{"formula": "RuCoAl2", "sg": "P4/mmm", "case": "(110) surface, 10.3 Å film", "xc": "SevenNet-0 (machine-learned potential)", "surface energy σ [J m-2]": 2.36}
{"formula": "monoclinic O2Zr", "sg": "P21/c", "xc": "DFT-PBE", "minimum atomic pair distance r_min [Å]": 2.060}
{"formula": "2H-NbS2", "sg": "P63/mmc", "case": "neutral N interstitial, 24-atom cell, Nb-rich", "xc": "rev-vdW-DF2", "ΔEf [eV]": 1.14}
{"formula": "BiInSe2Te", "sg": "R3m", "case": "two-dimensional crystal, 1 layer", "xc": "PET-OMAD-S+D3(BJ) (machine-learned potential)", "cleavage energy [J m-2]": 0.70}
{"formula": "Ge4TaW", "sg": "Cmmm", "case": "(100) face, 4.7 Å film", "xc": "DFT-PBEsol", "electron work function [eV]": 4.53}
{"formula": "FeNiTe2", "sg": "P-3m1", "case": "(11-20) face, 3.9 Å film", "xc": "DFT-PBE", "remark": "doubtful: it includes the strain energy of another functional's geometry", "surface energy σ [J m-2]": 0.20}
{"formula": "AsIn4Sb3", "sg": "P-43m", "case": "neutral H at an interstitial site, 32-atom cell, from the pure elements", "xc": "PET-MAD-S 1.6 (machine-learned potential)", "ΔEf [eV]": 0.84}
{"formula": "Al3Co2Rh", "sg": "P-3m1", "xc": "SevenNet-0 (machine-learned potential)", "ΔHf [eV atom⁻¹]": -0.77}
{"formula": "SSnTe", "sg": "P3m1", "case": "two-dimensional crystal, 2 layers", "xc": "r2SCAN+D3(BJ)", "cleavage energy [J m-2]": 0.34}
{"formula": "C", "sg": "Fd-3m", "case": "(111) surface, 10.3 Å film, hydrogen-capped", "xc": "HSE03", "EA [eV]": 0.66}
{"formula": "cotunnite-type CaH2", "sg": "Pnma", "case": "(010) face, 5.3 Å film", "xc": "DFT-PBE", "remark": "doubtful: it includes the strain energy of another functional's geometry", "surface energy σ [J m-2]": 0.67}
{"formula": "TaP", "sg": "P-6m2", "case": "(11-20) surface, 13.1 Å film", "xc": "SCAN", "N(E) within ~0.2 eV of EF [states/eV per atom]": 0.347}